DFT results

Crystal	Symmetry	Theory	Remark	Calculated band gap [eV]	expt.
KCu15Zn8Sn8S32	#81	r²SCANh	-	1.05	-
NaAgBeSiS4	#82	HSE06	-	3.93	-
TbZnAsO	#129	r2SCAN	4f levels left out	1.57	-
VW5Ir2Pt4	#119	r2SCAN	-	0.00	-
anatase-type ZrO2	-	r²SCAN0	-	6.76	ZrO2 (phase not stated): band gap 5.8 eV (indirect)
RbTh2P3	#164	HSE06 with spin-orbit coupling	-	1.37	-
MnSnO4	#14	HSE06	-	2.62	-
CuBeGaSe3	#8	HSE06	-	1.78	-
Hf3H2Te2	I41/acd	r2SCAN	-	0.00	-
Sr6CdZr(BO3)6	#148	HSE06	-	5.92	-
CsPt2Te3	#164	HSE06	-	1.18	-
NiB144O23	#156	HSE06	-	2.89	-